lead thiosilicate in P2_1/m; DSH; computed electronic band gap: 2.89 eV
AuNaI2 in P6_3/mmc; PBEsol; K_0: 10 GPa
ordered Cs0.5K0.5InO in Cm, +3.6% shear, axes [001] and [010]; PBEsol (remark: without LO-TO splitting); highest-frequency Γ mode without LO–TO splitting: 378 cm⁻¹
GaBiTeSe in Cm; MACE-MPA-0 (machine-learned potential); S-wave velocity of the polycrystalline material: 1.415 km/s; Θ_D (elastic): 151.5 K
Y2In2GaN5 in R-3m; MACE-MPA-0 (machine-learned potential) (remark: without LO-TO splitting); highest-frequency Γ mode without LO–TO splitting: 505 cm⁻¹
Hf2ZrSe2Te4 in P3m1; mBEEF (remark: doubtful: it includes the strain energy of another functional's geometry); formation enthalpy: -1.06 eV/atom
SnZnAl2N4 in Pm; PBEsol; mean Al-site bond distance (CN = 4): 1.931 Å
ZnCu2SiS2Se2 in Fmm2, (001) plane strained biaxially by -3%; PBEsol (remark: without LO-TO splitting); highest-frequency Γ mode without LO–TO splitting: 473 cm⁻¹
BaGe2Te3 in P-3m1; PET-OMAD-S (machine-learned potential); wavenumber of the lowest-lying optical phonon at the Brillouin zone centre (negative if imaginary): -32.78 cm⁻¹
Sn3Si11 in R3m; r2SCAN (remark: doubtful: the gap is so narrow that the bands may be inverted); orientationally averaged effective hole mass (harmonic average): 0.183 m₀
ZnPt2Sc in I4/mmm; HISS; mean atomic volume: 15.6 Å3/atom
Al2Ga4N3P3 in C222; MACE-MPA-0 (machine-learned potential); K_0: 93 GPa
PbCd4Se5 in I-4; HSE06; formation enthalpy: -0.68 eV/atom
ZrGeO4 in Cmmm, -0.75% biaxial strain in the (001) plane; HSE06+BSE; RI at 589 nm (incl. excitons): 2.134
Zn2RhY3 in P4/mmm; r2SCAN; wavenumber of the lowest-lying optical phonon at the Brillouin zone centre (negative if imaginary): 66.71 cm⁻¹
PbK2Se2O8 in R-3m, (11-20) plane strained biaxially by -1.6%; r2SCAN (remark: without LO-TO splitting); highest-frequency Γ mode without LO–TO splitting: 904 cm⁻¹
Ga2Pd2NbZr in Pm; HISS; electronic density of states near the Fermi level (within about 0.4 eV): 0.379 states/eV per atom; formation energy referenced to the I4mm phases of NbPdGa and ZrPdGa: 7.227 meV/atom
AuCaSb in P6_3mc; PBEsol; wavenumber of the lowest-lying optical phonon at the Brillouin zone centre (negative if imaginary): 51.27 cm⁻¹
zinc silicon nitride in R3m, (10-10) plane strained biaxially by -1%; HSE06+D3(BJ); computed lowest direct bandgap: 2.101 eV
AuNi2Lu3 in P4/mmm; HSE06; formation enthalpy: -0.57 eV/atom
Cs6B2S5O in Pm; r2SCAN; mean atomic volume: 48.6 Å3/atom
B6NP5 in Pmm2; r2SCAN+D3(BJ)-ATM; formation enthalpy: -0.42 eV/atom
TiTaC2 in Pmmn; r2SCAN; K_0: 298 GPa
K2SeI4 in I4/mmm; r2SCAN; low-frequency dielectric constant: 8.1